Computed values

At the r2SCAN level, TlCa$_{3}$InTe$_{4}$ (P3m1, No. 156) shows an elongation of the equilibrium shape of 1.

According to r2SCAN, HfTi2TaNbC5 (Cm) has a formation energy of -0.90 eV per atom.

According to r2SCAN, GaGeO$_{3}$ (P$\bar{3}$1m, No. 162) has a formation energy of -1.82 eV per atom.

At the r2SCAN level, Gd$_{4}$Cr$_{4}$SiO$_{20}$ (I4$_{1}$/a, No. 88) shows a formation energy of -2.67 eV per atom.

According to r2SCAN, KSbS$_{3}$ (P2$_{1}$, No. 4) has a formation energy of -0.64 eV per atom.

According to r2SCAN, RbGd$_{2}$H$_{2}$O$_{2}$ (0001) (P6$_{3}$/mmc, No. 194) has a work function of 2.45 eV.

At the r2SCAN level, TaRh$_{2}$Pt (111) (P4/mmm, No. 123) shows a work function of 5.22 eV.

At the r2SCAN level, Y$_{4}$Sc$_{3}$Pd$_{4}$ (Cmc2$_{1}$, No. 36) shows a magnetic moment of 0.15 μB per atom.

At the r2SCAN level, Hf$_{4}$CN (R$\bar{3}$m, No. 166) shows a density of 12.89 g/cm³, an energy above competing phases of 57 meV/atom, a cohesive energy of 7.33 eV/atom and a states at Fermi level of 0.56 per eV per atom.

According to r2SCAN, NdRuO3 (Pnma) (remark: 4f moments left out) has a largest atomic moment of 0.57 μB, a magnetisation of 0.00 T and a lead of parallel spins over the best other order of -8 meV per magnetic atom.

At the r2SCAN level, CuCo$_{5}$Te$_{8}$ (F$\bar{4}$3m, No. 216) shows a volume of 21.9 Å³ per atom.

According to r2SCAN, full-Heusler Fe$_{2}$TaGa has a volume of 13.3 Å³ per atom.